DFT results

| compound | symmetry | functional | formation energy from the elements [eV per atom] | experiment |
|---|---|---|---|---|
| TaSnS2 | P63/mmc | r²SCAN | -0.94 | - |
| Sc10In3Te3 | P-62m | r²SCAN | -0.74 | - |
| ZnOsSc2 | Fm-3m | r²SCAN | -0.48 | - |
| SnMnMg2O6 | R3 | r²SCAN | -2.36 | - |
| CoZn2SiO5 | C2/m | r2SCAN+U | -2.03 | - |
| BaPdSi3 | I4mm | GGA-PBEsol | -0.59 | - |
| ScVO8S2 | P21/c | HSE | -2.03 | - |
| CaCdF4 | I41/amd | r2SCAN+rVV10 | -3.41 | - |
| Na2Ni7O14 | P-1 | r2SCAN+U | -0.98 | - |
| Fe4Nb4Si7 | I4/mmm | r²SCAN | -0.53 | - |
| InLu2C | P63/mmc | r²SCAN | -0.59 | - |
| Sr2NiWO6 | I4/m | r2SCAN+U | -2.63 | - |
| TiCuAgTe3 | C2/m | r²SCAN | -0.45 | - |
| In6Cu6Y | Immm | r²SCAN | -0.19 | - |
| δ′-strontium metasilicate | - | r²SCAN | -3.25 | SrSiO3 (C2/c): formation enthalpy = -1633.9 kJ/mol (298 K) |
| Tb2SeS2 | Pnma | r²SCAN | -2.35 | - |
| Pd14AlSn | P4/mmm | r²SCAN | -0.29 | - |
| Cr2Sr5N7 | P-1 | r²SCAN | -1.09 | - |
| Ag6CsCl12 | R-3 | r2SCAN+rVV10 | -0.79 | - |
| CuMg2InS4 | I-42m | r²SCAN | -1.14 | - |
| La2Au3In5 | Cmc21 | r²SCAN | -0.68 | - |
| BaTl2Te2 | R-3m | r2SCAN+rVV10 | -1.03 | - |
| sodium pentafluorotellurate(IV) | Pnma | r2SCAN+rVV10 | -2.55 | - |
| ZrSr4O6 | R-3c | r²SCAN | -3.19 | - |
| Ti2ON | P4/mmm | r²SCAN | -2.25 | - |
| ZnPt3La4 | Pmm2 | r²SCAN | -1.03 | - |
| Ca2In2O5 | Pnma | r²SCAN | -2.41 | - |
| 1T-silicon ditelluride | - | rev-vdW-DF2 | 0.06 | - |
| Ba2ThZrO6 | C2/m | r²SCAN | -3.59 | - |
| WBi12O20 | I23 | r²SCAN | -1.35 | - |
| CuBa2GeSi2 | Fmmm | r²SCAN | -0.53 | - |
| CuRh2Pr2 | Cmce | r²SCAN | -0.57 | - |